1. orthorhombic Co2B(210) surface (Pnma), outermost layer B, subsurface Co: r²SCAN surface energy 2.32 J/m2
2. LiIrB (Fddd), (011) surface, ending in half a plane of Li over Ir: r²SCAN surface energy 1.69 J/m2
3. orthorhombic Cr2SiO4(010) surface (Fddd), outermost layer CrO2, subsurface Si: r2SCAN+U surface energy 0.96 J/m2
4. triclinic Ag2Te4O11(100) surface (P-1), outermost layer O (out of AgTeO4), subsurface a half layer of Ag2Te2, O, O, AgTeO3 (out of AgTeO4) and 3 O: r²SCAN surface energy 0.82 J/m2